Calculated properties

Task: estimate the r2SCAN+rVV10 result for single Nb atom on freestanding monolayer 1H-MoTe₂ with a V_Mo defect (where it lands, in a periodic sheet of 62 atoms).
Answer: HOMO energy referenced to vacuum at the atom-bearing face -4.67 eV and LUMO energy relative to the vacuum level on the atom's side -4.23 eV

Q: What does r2SCAN+rVV10 give for one zirconium atom on an unsupported 1H-phase MoTe₂ monolayer with one tellurium vacancy on the upper side (where it lands from above, in a periodic sheet of 62 atoms)?
A: The HOMO energy referenced to vacuum at the atom-bearing face is -4.76 eV and the LUMO energy relative to the vacuum level on the atom's side is -3.74 eV.

Task: estimate the r2SCAN+rVV10 result for isolated Sc atom on free-standing monolayer h-BN with a tetravacancy (one N and its 3 neighbours removed) whose 6 rim sites are occupied by O (where it lands, in a periodic sheet of 68 atoms).
Answer: HOMO energy referenced to vacuum at the atom-bearing face -2.51 eV and LUMO energy relative to the vacuum level on the atom's side -1.29 eV